First-principles data

Within HSE06, Ca on Hf's site next to S on O's site in monoclinic HfO2 [P21/c] is found to have a total magnetisation (charge state +2) of 0 Bohr magnetons, a total magnetisation (charge state 0) of 0 Bohr magnetons and a total magnetisation (charge state -2) of 0 Bohr magnetons.
Within r2SCAN with HSE06 band edges, La incorporated on the Ca sublattice (LaCa) in Al2 Ca3 P4 [#15] (Wyckoff position 8f (0.12, 0.37, 0.97), at the chemical potential limit most favorable to the defect) (remark: further charges may be stable) is found to have a defect formation energy E^f for a mid-gap Fermi level of 0.37 eV.